[r2SCAN] Y₂Ni₄GaSi₃ in P4̄m2: mean Bader charge (Y) = 1.75 e, mean Bader charge (Ni) = -0.76 e, mean Bader charge (Ga) = 0.06 e, mean Bader charge (Si) = -0.17 e
[r2SCAN] Hf₂FeCo in P4/mmm: permittivity at 633 nm (ε1) = 11, permittivity at 633 nm (ε2) = 18